DFT results

Q: What does MACE-MPA-0 (machine-learned potential) give for a neutral silicon-on-nickel antisite defect (next to 5 Si and 3 V) in VNi₂Si₃ (R3m) (24 atoms per supercell, pure elements as reference)?
A: The ΔE_f is 1.3 eV.

Task: estimate the LDA result for a neutral uranium vacancy in UAs (Fm3̄m) (32-atom host supercell, As-rich regime) (remark: doubtful: it includes the strain energy of another functional's geometry).
Answer: ΔE_f 1.2 eV

Q: What does PBEsol give for a neutral Pd-on-Fe antisite in FePtPd2 (P4/mmm) (32-atom cell, from the pure elements)?
A: The ΔE_f is 0.2 eV.

Task: estimate the r2SCAN+rVV10 result for a neutral copper vacancy in CsLiCu₂Br₄ (I222) (32 atoms per supercell, pure elements as reference).
Answer: ΔE_f 0.0 eV

Q: What does PET-OMat-S (machine-learned potential) give for a neutral tungsten vacancy (next to 12 Co, 1 Mo and 3 W) in NbW₂MoCo₈ (P3m1) (36 atoms per supercell, pure elements as reference)?
A: The ΔE_f is 2.6 eV.

Q: What does PET-MAD-S 1.6 (machine-learned potential) give for a neutral Mg vacancy in Mg3Y3RhAgCu (P3) (27-atom cell, from the pure elements)?
A: The ΔE_f is 1.5 eV.

Task: estimate the r2SCAN+D3(BJ) result for a neutral H interstitial in Na2TiGeO5 (P4/nmm) (36-atom cell, from the pure elements).
Answer: ΔE_f 2.0 eV

Q: What does WC give for a neutral zinc-on-rhodium antisite defect in RhZn₇ (Fm3̄m) (32-atom host supercell, Zn-rich regime) (remark: doubtful: it includes the strain energy of another functional's geometry)?
A: The ΔE_f is 0.1 eV.

Task: estimate the HSE06 result for a neutral calcium-on-rhodium antisite defect in CaMg₄Rh (Pmma) (48 atoms per supercell, pure elements as reference) (remark: doubtful: it includes the strain energy of another functional's geometry).
Answer: ΔE_f 3.6 eV

Q: What does r2SCAN give for a neutral barium vacancy in Ba₄Ga (I4/m) (25-atom host supercell, Ga-rich regime)?
A: The ΔE_f is 0.8 eV.

Task: estimate the r2SCAN result for a neutral Ir vacancy (site 3 of 3) in Ir3Rh (C2/m) (32-atom cell, Ir-rich).
Answer: ΔE_f 1.9 eV

Q: What does PBEsol give for a neutral copper-on-nickel antisite defect in NiAg₂Cu₄ (I4mm) (35 atoms per supercell, pure elements as reference)?
A: The ΔE_f is -0.1 eV.

Q: What does rMS-RPBEl give for neutral lithium in an interstitial position in SrPdPO₅ (C2/c) (32 atoms per supercell, pure elements as reference) (remark: doubtful: it includes the strain energy of another functional's geometry)?
A: The ΔE_f is -2.6 eV.

Q: What does r2SCAN give for a neutral Fe interstitial in Ba2Fe2OSe2F2 (I4/mmm) (36-atom cell, from the pure elements)?
A: The ΔE_f is 3.5 eV.

Task: estimate the PET-OMat-S (machine-learned potential) result for a neutral nickel vacancy in Mg₂Ni₃B (R3̄m) (24 atoms per supercell, pure elements as reference).
Answer: ΔE_f 1.7 eV

Q: What does r2SCAN+SOC give for a neutral palladium vacancy in Zr₂PdSi₂ (Immm) (35 atoms per supercell, pure elements as reference) (remark: doubtful: it includes the strain energy of another functional's geometry)?
A: The ΔE_f is 2.6 eV.